First-principles data

| formula | space group | theory | result |
|---|---|---|---|
| In1 S2 Y4 | Cmcm, #63 | r²SCAN+rVV10 | quadrupole coupling size (S) 1.97 MHz; highest NQR line (S) 1.08 MHz |
| Al2 Ca1 Pd1 | Cmcm, #63 | r²SCAN | states at the Fermi level 0.39 per eV per atom |